First-principles data

Zr8Rh2FeNi (P4212), -1.5% biaxial strain in the (001) plane by MACE-MPA-0 (machine-learned potential) → elastic strain energy 5.551 meV/atom, average in-plane normal stress (+ tensile, − compressive) -3.099 GPa
orthorhombic In2Ga3P5 (#44), (100)-plane biaxial strain: +1.6%, cell clamped out of plane by MACE-MPA-0 (machine-learned potential) → elastic strain energy 6.442 meV/atom, average in-plane normal stress (+ tensile, − compressive) 2.684 GPa
hexagonal W3Co2Al3 (#189), (11-20)-plane biaxial strain: +1.2% by MACE-MPA-0 (machine-learned potential) → elastic strain energy 2.684 meV/atom, average in-plane normal stress (+ tensile, − compressive) 2.571 GPa
rhombohedral CSi5 (#155), (0001)-plane biaxial strain: -1% by PBEsol → elastic strain energy 2.883 meV/atom, average in-plane normal stress (+ tensile, − compressive) -2.886 GPa
tetragonal Fe4Pd3Ni (#139), (001)-plane biaxial strain: +1.6% by EAM (force field) → elastic strain energy 1.436 meV/atom, average in-plane normal stress (+ tensile, − compressive) 0.856 GPa
orthorhombic SnSi3O8 (#71), -0.75% uniaxial strain parallel to [100] by MACE-MPA-0 (machine-learned potential) → elastic strain energy 0.765 meV/atom, uniaxial stress (tension positive) -3.575 GPa
21H-silicon carbide, (0001)-plane biaxial strain: -2% by SevenNet-0 (machine-learned potential) → elastic strain energy 13.37 meV/atom, average in-plane normal stress (+ tensile, − compressive) -10.61 GPa
orthorhombic CdHg4Se3STe (#20), (010)-plane biaxial strain: -1% by r²SCAN → elastic strain energy 0.749 meV/atom, average in-plane normal stress (+ tensile, − compressive) -0.401 GPa
monoclinic MgBeZn4S6 (#8), -1% uniaxial strain parallel to [100] by PET-OMat-S (machine-learned potential) → elastic strain energy 0.511 meV/atom, uniaxial stress (tension positive) -0.841 GPa
IrRuZnGa (F-43m), +1% biaxial strain in the (110) plane by CHGNet 0.3.0 (machine-learned potential) → elastic strain energy 1.432 meV/atom, average in-plane normal stress (+ tensile, − compressive) 1.572 GPa
monoclinic BaCa5O6 (#12), (001)-plane biaxial strain: +3%, cell clamped out of plane by r²SCAN (remark: doubtful: two programs disagree under PBEsol) → elastic strain energy 19.12 meV/atom
rhombohedral In2Al5P5Sb2 (#160), +3% uniaxial strain parallel to [11-20] by PET-OMat-S (machine-learned potential) → elastic strain energy 5.622 meV/atom, uniaxial stress (tension positive) 2.414 GPa
cubic Pd7Ge (#225), (001)-plane biaxial strain: +2.4% by PET-OMat-S (machine-learned potential) → elastic strain energy 3.608 meV/atom, average in-plane normal stress (+ tensile, − compressive) 1.455 GPa
RuAg2O2F4 (C2/m), -3% biaxial strain in the (010) plane by r²SCAN → elastic strain energy 2.583 meV/atom, average in-plane normal stress (+ tensile, − compressive) -0.678 GPa
lapieite (CuNiSbS3), (001)-plane biaxial strain: +1% by PBEsol → elastic strain energy 0.837 meV/atom, average in-plane normal stress (+ tensile, − compressive) 0.830 GPa
triclinic C7H6FN3O4S2 (#1), (001)-plane biaxial strain: +2.4%, cell clamped out of plane by r2SCAN+D3(BJ) → elastic strain energy 1.075 meV/atom, average in-plane normal stress (+ tensile, − compressive) 0.650 GPa